{"compound": "Li3NbS4", "space_group": "P-43m", "experiment": "Li3NbS4 (rock salt): density 2.92 g/cm³ (powder, mechanochemically prepared, may contain amorphous phase, gas pycnometry)", "method": "r²SCAN", "density ρ [g/cm³]": 2.31, "energy relative to competing phases [meV atom⁻¹]": 26, "cohesive energy (E_coh) [eV atom⁻¹]": 4.20}
{"compound": "LiMgIr2", "space_group": "Fm-3m", "method": "PBE", "density ρ [g/cm³]": 12.42, "energy relative to competing phases [meV atom⁻¹]": 312, "cohesive energy (E_coh) [eV atom⁻¹]": 4.43, "total density of states (TDOS) at E_F [per eV per atom]": 0.98}
{"compound": "LaRuCN", "space_group": "Pmmm", "method": "r2SCAN+rVV10", "density ρ [g/cm³]": 7.69, "cohesive energy (E_coh) [eV atom⁻¹]": 6.21, "total density of states (TDOS) at E_F [per eV per atom]": 0.421}
{"compound": "YNiPO", "space_group": "P4/nmm", "method": "r²SCAN", "density ρ [g/cm³]": 5.52, "energy relative to competing phases [meV atom⁻¹]": 18, "cohesive energy (E_coh) [eV atom⁻¹]": 5.88, "total density of states (TDOS) at E_F [per eV per atom]": 0.31}
{"compound": "SrZn2Ge2", "space_group": "I4/mmm", "method": "r2SCAN+rVV10", "density ρ [g/cm³]": 6.05, "energy relative to competing phases [meV atom⁻¹]": -19, "cohesive energy (E_coh) [eV atom⁻¹]": 3.12, "total density of states (TDOS) at E_F [per eV per atom]": 0.16}
{"compound": "Y3Pt2", "space_group": "R-3", "method": "r²SCAN", "density ρ [g/cm³]": 8.97, "energy relative to competing phases [meV atom⁻¹]": 11, "cohesive energy (E_coh) [eV atom⁻¹]": 5.87, "total density of states (TDOS) at E_F [per eV per atom]": 1.13}
{"compound": "Rb2H2TeSe", "space_group": "Pmc21", "method": "r2SCAN+rVV10", "density ρ [g/cm³]": 3.89, "energy relative to competing phases [meV atom⁻¹]": 27, "cohesive energy (E_coh) [eV atom⁻¹]": 2.66}
{"compound": "BiF3", "space_group": "P-3m1", "experiment": "BiF3 (cubic, Fm-3m): density 8.3 g/cm³ (298 K); BiF3 (phase not stated): cohesive energy 3.47 eV per atom (heats of formation)", "method": "r2SCAN+rVV10", "density ρ [g/cm³]": 6.78, "cohesive energy (E_coh) [eV atom⁻¹]": 3.88}
{"compound": "Cs2Pb2Si4O11", "space_group": "P1", "method": "r²SCAN", "density ρ [g/cm³]": 4.83, "cohesive energy (E_coh) [eV atom⁻¹]": 5.51}
{"compound": "KNa4Cl5", "space_group": "I4/m", "method": "r2SCAN+rVV10", "density ρ [g/cm³]": 2.18, "energy relative to competing phases [meV atom⁻¹]": 24, "cohesive energy (E_coh) [eV atom⁻¹]": 3.35}
{"compound": "BaOs2P2", "space_group": "I4/mmm", "method": "optB86b-vdW", "density ρ [g/cm³]": 9.70, "energy relative to competing phases [meV atom⁻¹]": -83, "total density of states (TDOS) at E_F [per eV per atom]": 0.39}
{"compound": "MgIn2S4", "space_group": "Fd-3m", "experiment": "density 4.132 g/cm³ (spinel, X-ray density)", "method": "r²SCAN", "density ρ [g/cm³]": 4.03, "energy relative to competing phases [meV atom⁻¹]": -19, "cohesive energy (E_coh) [eV atom⁻¹]": 3.66}
{"compound": "Zr4Ni4TlPb3", "space_group": "P-43m", "method": "PBEsol", "density ρ [g/cm³]": 10.17, "total density of states (TDOS) at E_F [per eV per atom]": 0.53}
{"compound": "Li2HgBr4", "space_group": "Pmn21", "method": "r2SCAN+rVV10", "density ρ [g/cm³]": 4.53, "energy relative to competing phases [meV atom⁻¹]": 36, "cohesive energy (E_coh) [eV atom⁻¹]": 2.60}
{"compound": "PtUO4", "space_group": "C2/m", "method": "r2SCAN+D4", "density ρ [g/cm³]": 9.33}
{"compound": "BaB2Se4", "space_group": "I422", "method": "r²SCAN", "density ρ [g/cm³]": 4.53, "energy relative to competing phases [meV atom⁻¹]": 16, "cohesive energy (E_coh) [eV atom⁻¹]": 4.36}
{"compound": "MgPdAg", "space_group": "Cmmm", "method": "r²SCAN", "density ρ [g/cm³]": 8.11, "cohesive energy (E_coh) [eV atom⁻¹]": 3.32, "total density of states (TDOS) at E_F [per eV per atom]": 0.25}
{"compound": "YCoC2", "space_group": "Amm2", "method": "r²SCAN", "density ρ [g/cm³]": 5.98, "energy relative to competing phases [meV atom⁻¹]": 5, "cohesive energy (E_coh) [eV atom⁻¹]": 6.40, "total density of states (TDOS) at E_F [per eV per atom]": 0.35}
{"compound": "LaYSi4", "space_group": "P6/mmm", "method": "r²SCAN", "density ρ [g/cm³]": 4.64, "total density of states (TDOS) at E_F [per eV per atom]": 0.432}
{"compound": "BaHfN2", "space_group": "P4/nmm", "method": "r2SCAN+rVV10", "density ρ [g/cm³]": 8.05, "energy relative to competing phases [meV atom⁻¹]": -111, "cohesive energy (E_coh) [eV atom⁻¹]": 6.27}
{"compound": "Li3H2F", "space_group": "Cmc21", "method": "r²SCAN", "density ρ [g/cm³]": 1.18, "energy relative to competing phases [meV atom⁻¹]": 39, "cohesive energy (E_coh) [eV atom⁻¹]": 3.04}
{"compound": "Th2CP", "space_group": "R-3m", "method": "r²SCAN", "density ρ [g/cm³]": 9.44, "energy relative to competing phases [meV atom⁻¹]": -5, "cohesive energy (E_coh) [eV atom⁻¹]": 6.80, "total density of states (TDOS) at E_F [per eV per atom]": 0.41}
{"compound": "La2MgTl", "space_group": "Fm-3m", "method": "PBEsol", "density ρ [g/cm³]": 7.05, "total density of states (TDOS) at E_F [per eV per atom]": 1.08}
{"compound": "Ni5PtSnTe2", "space_group": "I4mm", "method": "r²SCAN", "density ρ [g/cm³]": 9.91, "energy relative to competing phases [meV atom⁻¹]": 100, "cohesive energy (E_coh) [eV atom⁻¹]": 4.22, "total density of states (TDOS) at E_F [per eV per atom]": 0.53}
{"compound": "Li2CdGeO4", "space_group": "Pmn21", "method": "r2SCAN+rVV10", "density ρ [g/cm³]": 4.77, "cohesive energy (E_coh) [eV atom⁻¹]": 4.47}
{"compound": "WO2I2", "space_group": "C2/c", "experiment": "WO2I2 (phase not stated): density 6.39 g/cm³", "method": "r2SCAN+rVV10", "density ρ [g/cm³]": 6.36, "energy relative to competing phases [meV atom⁻¹]": -29, "cohesive energy (E_coh) [eV atom⁻¹]": 4.75}
{"compound": "In2TeBr", "space_group": "R-3m", "method": "r2SCAN+rVV10", "density ρ [g/cm³]": 5.74, "energy relative to competing phases [meV atom⁻¹]": 140, "cohesive energy (E_coh) [eV atom⁻¹]": 2.77, "total density of states (TDOS) at E_F [per eV per atom]": 0.47}
{"compound": "MoSiO4", "space_group": "I41/a", "system": "no spin", "method": "r²SCAN", "density ρ [g/cm³]": 5.71, "cohesive energy (E_coh) [eV atom⁻¹]": 5.82}
{"compound": "TlBiS2", "space_group": "R-3m", "method": "r²SCAN", "density ρ [g/cm³]": 7.25}
{"compound": "CaMg2AsN", "space_group": "P4/mmm", "method": "r²SCAN", "density ρ [g/cm³]": 3.44}
{"compound": "SiIBr3", "space_group": "R3m", "method": "rev-vdW-DF2", "density ρ [g/cm³]": 3.49, "energy relative to competing phases [meV atom⁻¹]": 33}
{"compound": "KAg3S2", "space_group": "Fd-3m", "method": "r²SCAN", "density ρ [g/cm³]": 5.04, "energy relative to competing phases [meV atom⁻¹]": 17, "cohesive energy (E_coh) [eV atom⁻¹]": 3.05}